the gas-phase protolysis ZrF3I + HI → ZrF2I2 + HF by r2SCAN-D4//ωB97X-D3(BJ) (remark: the same calculation in ωB97M-V missed its lab check on transition metals' reaction enthalpies) -> ΔH of reaction at 298 K 40.9 kJ/mol
ZnTe (F-43m) with Cu on 6.25% of the Zn sites (1.1×10²¹ cm⁻³), periodic array of neutral dopants, at the undoped r2SCAN+rVV10 lattice, no spin-orbit coupling by HSE06 on r2SCAN geometries (remark: this method missed its lab check) -> Burstein–Moss shift of the undoped host at the same hole concentration in the rigid-band approximation 0.465 eV, optical mass m_opt of the pristine host in the rigid-band approximation (RBA) at equivalent hole doping 0.533 mₑ, unscreened ħω_p (undoped host, rigid bands, same hole concentration) 1.70 eV
MgO [Fm-3m], Mn on Mg's site, charge 0, spin 5/2, about Oh symmetry, nucleus: Mn with 6 O at 2.16 Å, part of the defect and with the most spin by DFT-HSE06 (remark: not checked against measurements) -> manganese-55 quadrupolar coupling constant 0.00 MHz
tetragonal (P42/nmc) HfO2 with Be on 3.12% of the cation sites and compensating vacancies on 1.56% of the O sites, clamped to the polar phase's (111) plane at -2% biaxial strain, in its own lowest orientation, one quasi-random Hf31BeO63 cell by r2SCAN+rVV10 (remark: not checked against measurements; the tetragonal cell is distorted, and is tetragonal only on average) -> mean high-frequency relative permittivity 4.67
EtSH adsorbed on Ge(110), with one H on each top Ge atom, not dissociated, surface concentration 0.74E14 cm-2 by rev-vdW-DF2//r2SCAN+rVV10 (remark: not checked against measurements) -> E_ads (negative for stable adsorption) -0.27 eV
P6_3mc ZnO with a substitutional Bi_Zn concentration of 5.9×10²⁰ cm⁻³ (1.39% of Zn sites), periodic dopants in charge state q = 0, undoped lattice parameters from r2SCAN, w/o SOC by DFT-r2SCAN (remark: not checked against measurements) -> change in VBM energy due to doping, with the host atom cores as reference -0.007 eV, Bloch spectral weight of the VB edge 97 %, Bi share of the VB edge 0.0 %, doping-induced conduction band edge shift (aligned at the host cores) 0.184 eV, Bloch character retained by the conduction band edge 84 %, projection of the CBM state onto Bi 4.0 %
ZrC [Fm3̄m], Li impurity, rich limits from the elemental reference phases or the onset of spontaneous vacancy formation, neglecting secondary compound phases by RPBE on r2SCAN geometries (remark: not checked against measurements) -> equilibrium activation energy for diffusion by the interstitial mechanism, relative to its most stable site (Zr-rich limit) 1.36 eV, equilibrium activation energy for diffusion by the interstitial mechanism, relative to its most stable site (C-rich limit) 1.36 eV
gas-phase dissociative electron attachment e⁻ + SeMe(tBu) → SeMe + tBu⁻ by r2SCAN-D4//ωB97X-D3(BJ) (remark: not checked against measurements) -> thermochemical reaction threshold ΔE(0 K) 2.44 eV
YF3(010) with one added YF3 unit, reaction Y(acac)2* + F* + Hacac(g) → Y(acac)3* + HF(g) at the added Y atom (originally bonded to 6 F), 1.66 nm² cell by HSE06-D3(BJ)//r2SCAN+rVV10 (remark: not checked against measurements) -> ΔE_uptake of the ligand -0.03 eV
clean Ta(110) single-crystal surface, ordered monolayer of the thiol C6HF5S (R-SH → RS* + ½ H2, R = pentafluorophenyl), 2-molecule cell, 4.35 molecules/nm² by BEEF-vdW on rev-vdW-DF2 geometries (remark: this kind of calculation missed its lab check; such changes were mostly too negative) -> work function shift ΔΦ on coating -0.09 eV
uncovered (111) face of rhodium, surface Rh atom (bonded to 9 Rh, and to Al of the adsorbate; level with the adsorbate-free surface's top heavy atom; one of 3 alike) beside the adsorbed product of the step AlMe2* → AlMe* + Me* (earlier: AlMe3 monomer dissociates at its bond to Me), adsorption density 1.01 nm⁻² by RPBE ΔSCF on r2SCAN+rVV10 geometries (remark: its lab check passed, but had no case like this; the product may have lower forms) -> Rh 3d5/2 core-level binding energy relative to EF (calibrated against one experimental peak) 306.85 eV, Rh 3d5/2 chemical shift referenced to the substrate's own Rh 3d5/2 line -0.37 eV
180°-rotated stack of CdI₂-type monolayer ZnBr₂ on monolayer PtSe₂ with AbC BaC registry, registry given bottom first, anions in caps, strained to a shared lattice constant a by optB86b-vdW (remark: not checked against measurements; sensitive to the choice of valence shells) -> energy difference relative to the AbC AcB stacking configuration -2.65 meV per unit cell, van der Waals gap (distance between facing atomic planes) 3.186 Å
free-standing Hf₀.₅Zr₀.₅O₂ slab (parent phase: monoclinic P21/c, orientation: (010), cation layers: 6), layer-by-layer Hf/Zr alternation, 2 O per surface exchanged for F (2 F per O) in a 27 Å² cell by r2SCAN on r2SCAN+rVV10 geometries (remark: not checked against measurements) -> absolute electrostatic potential energy difference between the vacuum regions on either side of the slab 0.83 eV
amorphous indium zinc oxide with an atomic In:Zn ratio of 1:2, O atom (bonded to 1 In and 2 Zn; to 1 In and 3 Zn without the defect; 2.41 Å from the defect) at an O vacancy (charge +2; the missing O was bonded to 2 In and 1 Zn; nearest metals In at 2.1 Å, Zn at 2.2 Å, In at 2.3 Å, Zn at 2.6 Å and Zn at 3.2 Å) by HSE06 on r2SCAN geometries (remark: such values missed their lab check; a learned potential made the glass) -> ¹⁷O quadrupolar coupling constant C_Q 2.80 MHz
TaAs [I41md], free-standing 1.17 nm thick (001) film, 8 atomic layers, unlike faces with the top one Ta-terminated, with 8.4 N atoms/nm² adsorbed in an ordered layer on the top face, 300 K, current along the less conductive in-plane <100> axis by DFT-r2SCAN (remark: not checked against measurements; for the clean film: a lower magnetic state may have been missed; for the clean film: magnetic here, unlike the bulk, perhaps spuriously) -> ballistic conductance normalized to the clean-film value in the same crystallographic direction 1.41
an intermediate of the gas-phase ligand exchange Sc(Me-amd)Cp2 + SiH3N(CH3)2 → Sc(N(CH3)2)Cp2 + SiH3N(C(CH3)(NCH3))(CH3), singlet, with both the old and the new bonds; Me-amd: N,N'-dimethylacetamidinate by ωB97X-D3(BJ) -> scandium–nitrogen distance for the bond that the reaction cleaves 2.21 Å, Sc–N Mayer BO (bond cleaved in the reaction) 0.55, silicon–nitrogen distance for the bond that the reaction cleaves 1.86 Å, Si–N Mayer BO (bond cleaved in the reaction) 0.76, r(Sc–N) for the bond made in the reaction 2.36 Å, scandium-nitrogen bond order from Mayer analysis for the bond that the reaction forms 0.39